Computed values

We ran DFT (PBEsol) on Ruddlesden–Popper K3Cd2F7 (space group I4/mmm) (remark: doubtful: two programs disagree under PBEsol) and found that its calculated band gap is 3.4 eV. We ran PBEsol+DMFT on Mn2NiSi (space group I4/mmm) and found that its calculated band gap is 0.0 eV. We ran PBE0 on trippkeite (CuAs$_{2}$O$_{4}$) (+1.5% biaxial strain in the (110) plane) and found that its calculated band gap is 4.2 eV. When orthorhombic GaB$_{3}$N$_{4}$ (space group Imm2) (at 4 GPa) is calculated with rev-vdW-DF2, the calculated band gap is 1.0 eV. When trigonal ordered Cd$_{0.25}$Mg$_{0.5}$Zn$_{0.25}$S (space group P3m1) (P3m1 order with 40% unlike pairs) is calculated with B3PW91, the calculated band gap is 3.4 eV. When rhombohedral Tl$_{2}$O (space group R-3m) is calculated with HSE06+D3(BJ), the calculated band gap is 1.0 eV. When Ca3HfSnO7 (space group I4mm) is calculated with evGW0@r2SCAN, the calculated band gap is 5.1 eV. When NaSeO4 (space group P-1) is calculated with HSE06 hybrid DFT, the calculated band gap is 5.1 eV. We ran HSE06+D3(BJ) on rhombohedral Sb$_{4}$Te$_{3}$ (space group R-3m) (-2.25% biaxial strain in the (0001) plane) and found that its calculated band gap is 0.0 eV. When rhombohedral Ag$_{6}$AsPO$_{8}$ (space group R3) (-4.5% biaxial strain in the (10-10) plane, other dimensions held) is calculated with AM05, the calculated band gap is 0.2 eV. When cubic VFe$_{3}$ (space group Pm-3n) is calculated with HSE06 hybrid DFT (remark: doubtful), the calculated band gap is 0.0 eV. We ran DFT (PBEsol) on orthorhombic EuAu (space group Cmcm) (+0.8% biaxial strain in the (001) plane) and found that its calculated band gap is 0.0 eV. We ran B1WC on tetragonal Ca$_{4}$AsSe$_{2}$Cl (space group I4/mmm) and found that its calculated band gap is 2.3 eV. We ran HSE06 hybrid DFT on elpasolite Cs$_{2}$KGaF$_{6}$ (+2% uniaxial strain along [001]) and found that its calculated band gap is 8.4 eV. When trigonal Rh$_{4}$NiCu$_{5}$ (space group P3m1) (+0.5% biaxial strain in the (0001) plane) is calculated with r2SCAN meta-GGA, the calculated band gap is 0.0 eV. We ran HSE06 hybrid DFT on KNa2YCl6 (space group R3) (-1.5% biaxial strain in the (0001) plane) and found that its calculated band gap is 6.9 eV. When MoCoSi (space group F-43m) is calculated with DFT-LDA, the calculated band gap is 0.0 eV. We ran GLLB-SC on hexagonal MgCdZnSe$_{3}$ (space group P6$_{3}$mc) (at 1.5 GPa) and found that its calculated band gap is 2.2 eV. When monoclinic Sc$_{3}$RhGaAl$_{2}$SnGe (space group Pm) is calculated with HSE06 hybrid DFT, the calculated band gap is 0.0 eV. In the lab, unstrained Ta2C (P-3m1) shows a band gap of 0 eV (a metal, no gap). We ran HSE06 hybrid DFT on α-Ta$_{2}$C (-4.5% biaxial strain in the (10-10) plane) and found that its calculated band gap is 0.0 eV. In the lab, unstrained MnCo2Si (full-Heusler, Fm-3m) shows a band gap of 0 eV (metallic, no gap). We ran DFT (PBEsol) on Heusler MnCo$_{2}$Si (+1% biaxial strain in the (111) plane) and found that its calculated band gap is 0.0 eV. We ran r2SCAN meta-GGA on monoclinic ordered Hf$_{0.5}$Zr$_{0.5}$Ta$_{2}$MoC$_{3}$ (space group Pm) (-0.75% biaxial strain in the (010) plane) and found that its calculated band gap is 0.0 eV. We ran DFT (PBEsol) on monoclinic PbHg$_{5}$Se$_{6}$ (space group C2/m) and found that its calculated band gap is 0.0 eV. We ran r2SCAN meta-GGA on monoclinic Hf$_{2}$N$_{2}$O (space group C2/m) (-1% biaxial strain in the (001) plane) and found that its calculated band gap is 2.4 eV. When NaAg2AlCl6 (space group R3) (+0.8% biaxial strain in the (10-10) plane) is calculated with DFT (PBEsol), the calculated band gap is 2.5 eV. When monoclinic ordered GeSe$_{0.5}$Te$_{0.5}$ (space group Cm) (+1.5% biaxial strain in the (001) plane) is calculated with HSE06 hybrid DFT, the calculated band gap is 0.7 eV. We ran TASK on monoclinic TiCr$_{2}$S$_{6}$ (space group C2/m) (-1.5% uniaxial strain along [010]) and found that its calculated band gap is 0.0 eV. When monoclinic SnMoS$_{4}$ (space group Cm) (on the lattice of SnMoSe4) is calculated with rev-vdW-DF2, the calculated band gap is 0.0 eV. When monoclinic Al$_{2}$Ti$_{2}$O$_{7}$ (space group C2/c) (+2.25% uniaxial strain along [001], other dimensions held) is calculated with HSE12, the calculated band gap is 5.7 eV. When cubic LiS (space group F-43m) is calculated with DFT (PBEsol), the calculated band gap is 0.0 eV. We ran HSE06 hybrid DFT on trigonal GeC (space group P3m1) (at 6 GPa) and found that its calculated band gap is 2.8 eV. When monoclinic Mo$_{6}$C$_{5}$ (space group C2/m) is calculated with SG4, the calculated band gap is 0.0 eV.